According to r2SCAN meta-GGA, tetragonal CePt4 (I4/mmm) has a calculated E_g of 0.00 eV.
According to PET-OMat-S+D3(BJ) (machine-learned potential), monoclinic BaSrC4 (Cm) (1/1 superlattice) has a θ_D^el of 214.6 K.
According to r2SCAN meta-GGA, orthorhombic VWNi8 (Pmmm) (1/1 superlattice) has an E_f of -0.01 eV/atom.
At the OFR2 level, tetragonal Cs4Cd4P2BiSb (P4mm) (2/2 superlattice) (remark: doubtful: it includes the strain energy of another functional's geometry) shows an E_f of -0.39 eV/atom.
At the r2SCAN meta-GGA level, tetragonal MgCdTeSe (P4mm) (4/4 superlattice) shows an E_f of -0.83 eV/atom.
According to DFT-LDA, tetragonal Ta4FeP (P4/mcc) has a calculated E_g of 0.00 eV.
According to DFT (PBEsol), tetragonal Sr3MgSe4 (P4/mmm) has an E_f of -1.79 eV/atom.
According to PET-OMAD-S (machine-learned potential), monoclinic Re2AlGaSi2 (P2_1/m) (2/2 superlattice) has a volume of 13.5 A^3/atom.